{"formula": "MnPtCoSn", "sg": "F-43m", "xc": "LDA", "density of states within about 0.2 eV of the Fermi level [states/eV per atom]": 0.901, "mean Fermi velocity [10⁵ m/s]": 3.064, "spin polarisation near the Fermi level [%]": -51.70, "largest spin moment on one atom [μB]": 3.464}
{"formula": "SnRbTe2", "sg": "I4/mcm", "xc": "HSE06", "density of states within about 0.2 eV of the Fermi level [states/eV per atom]": 0.261}
{"formula": "CoNiCu3", "sg": "Imm2", "case": "+1.8% shear strain between [001] and [010]", "xc": "PBEsol", "density of states within about 0.2 eV of the Fermi level [states/eV per atom]": 0.989, "spin polarisation near the Fermi level [%]": -60.98, "largest spin moment on one atom [μB]": 1.561, "energy relative to the unstrained cell [meV/atom]": 1.203, "shear stress [GPa]": 1.941}
{"formula": "Al2Co3W", "sg": "P4/mmm", "xc": "MS2", "density of states within about 0.2 eV of the Fermi level [states/eV per atom]": 0.317}
{"formula": "Zn6AgTi", "sg": "P4/mmm", "xc": "LDA", "density of states within about 0.2 eV of the Fermi level [states/eV per atom]": 0.373}
{"formula": "MgEuSb", "sg": "I4/mmm", "xc": "WC", "density of states within about 0.2 eV of the Fermi level [states/eV per atom]": 1.620, "spin polarisation near the Fermi level [%]": 86.28, "largest spin moment on one atom [μB]": 6.743}
{"formula": "GaCu2PtSc4", "sg": "R-3m", "xc": "PBEsol", "density of states within about 0.2 eV of the Fermi level [states/eV per atom]": 0.739, "shear modulus (Hill average) [GPa]": 44.75, "Young's modulus (Hill average) [GPa]": 117.9, "elastic constant C11 [GPa]": 176.2, "elastic constant C12 [GPa]": 80.96, "elastic constant C13 [GPa]": 64.70}
{"formula": "Cr3Ge", "sg": "Fm-3m", "xc": "LDA (VWN)", "density of states within about 0.2 eV of the Fermi level [states/eV per atom]": 1.077, "mean Fermi velocity [10⁵ m/s]": 2.599, "spin polarisation near the Fermi level [%]": -1.62, "largest spin moment on one atom [μB]": 0.357}